{"compound": "Li2MgBi", "space_group": "F-43m", "method": "DFT-r2SCAN", "maximum magnetic moment on an individual atom [μB]": 0.19, "magnetization [T]": 0.10, "spin polarization ratio at the Fermi energy (absolute value) [%]": 14, "E(lowest non-FM order) − E(FM) [meV per magnetic atom]": 15}
{"compound": "Ba2BiSbO6", "space_group": "C2/m", "method": "DD-r²SCANH with spin-orbit coupling", "theoretical bandgap [eV]": 3.2}
{"compound": "Li2CaC", "space_group": "Fm-3m", "method": "r²SCAN+rVV10", "cell volume per atom [Å³/atom]": 12}
{"compound": "Cs3CrTe3", "space_group": "P63/mcm", "method": "DFT-r2SCAN", "formation energy [eV/atom]": -0.9}